Within PBE, GeSnO4 [P21/c] is found to have a volume of 11.1 Å³/atom.
Within HSEsol, a (101̄1) slab of As₃P [R3̄m] (d_slab = 5.4 Å) is found to have a computed smallest direct gap of 0.503 eV.
Within r2SCAN, a (010) slab of ordered SnS₀.₅Te₀.₅ [Cm] (d_slab = 6.4 Å) (remark: doubtful: it includes the strain energy of another functional's geometry) is found to have a surface energy of 0.32 J/m2.
Within CHGNet 0.3.0 (machine-learned potential), the (11-20) surface of YAlO3 [R-3c] (8.0 Å film) is found to have a surface energy of 0.98 J/m2.
Pb substituting for In in InGa2P2Sb [P3m1] (1 in 4) was studied in PBE, where its lattice constant a equals 4.063 Å, its lattice constant c equals 10.64 Å, its mean distance from the doped site to its 4 nearest neighbours equals 2.985 Å and its change in volume per atom equals -1.524 %.
Within PBE, a (100) slab of CoAgIr [Imm2] (d_slab = 6.7 Å) is found to have a work function of 3.96 eV.
A N atom occupying an O lattice site (N_O) in cubic WO₃ (1/24 substitution) was studied in PBE, where its net spin moment of the cell equals 1.034 μB and its largest spin moment on one atom equals 0.265 μB.
Within RPBE, KIn₃ [Fm3̄m] is found to have a volume of 31.9 Å³/atom.